{"formula": "amorphous Ga-Zn mixed oxide with a molar Ga-to-Zn ratio of 2:1", "case": "Ga atom (neighbours O at 1.83, 1.84, 1.86 and 1.92 Å; nearest metal Zn at 2.95 Å; 2.43 Å from the defect) at interstitial H (charge +1; as a hydroxyl; nearest metals Ga at 2.4 Å, Zn at 2.5 Å, Ga at 2.7 Å, Ga at 2.8 Å and Zn at 2.8 Å)", "xc": "r²SCAN ΔSCF", "remark": "not checked against measurements; a learned potential made the glass; without the cell's charged background, about 0.2 eV higher per unit of positive charge", "Ga 2p core-level binding energy shift relative to the Ga average in the defect-free film [eV]": 0.61}
{"formula": "Si(100)-(2×1), with one H on each dimer atom", "case": "reaction [C4H9O3P]H* + HfCl4 → [C4H9O3P]HfCl3* + HCl at a full inhibitor layer of butylphosphonic acid (bound by BuPO3H2 + H* → PC4H10O3* + H2; 5.1 per nm²), less one molecule per cell,, 1.18 nm² cell", "xc": "optB88-vdW//r²SCAN+rVV10", "remark": "not checked against measurements", "ΔE_rxn (separated reactants → separated products) [eV]": 0.29}